Simulation summary

[r²SCAN+rVV10] Pca2_1 Hf₀.₅Zr₀.₅O₂ (100) slab in vacuum (6 cation layers), polar axis c, Hf and Zr in alternate planes, 1×2 cell, bare, doped with 1 Ge for Hf per 51 Å² cell, dopants in the middle layers (remark: not checked against measurements; includes the doped film's leaving its phase): dopant solution energy (source: rutile GeO₂, sink: monoclinic HfO₂) = -0.042 eV per Ge